an O vacancy with added NH near the interface of amorphous Al2O3 on amorphous InGaZnO4 (1.5 Å into the amorphous InGaZnO4 from interface 1) was studied in r2SCAN (remark: one site in one model; a nearby site is lower; a lower state of another sort isn't counted; a lower structure may be missing; the passivant doesn't stay bonded at the defect; includes a wider rearrangement of the stack; an unsure charge correction; not checked against measurements), where its passivation reaction energy (negative if exothermic) exchanging atoms with N2 molecules and H2 molecules (Fermi level at mid-gap of amorphous InGaZnO4) equals 0.17 eV and its passivation reaction energy (negative if exothermic) from NH3, releasing H2 (Fermi level at mid-gap of amorphous InGaZnO4) equals 1.16 eV.
An ordered monolayer of the sulfonic acid C6H6O3S (R-SO3H → RSO3* + H*, R = phenyl, H* on a surface anion) on adsorbate-free rutile-type TiO2(110) (2.61 molecules/nm², 1 per cell) was studied in BEEF-vdW on rev-vdW-DF2 geometries (remark: not checked against measurements; sensitive to the slab's thickness), where its reaction energy per molecule (from the uncoated surface and the gas, negative if favourable) equals -1.91 eV.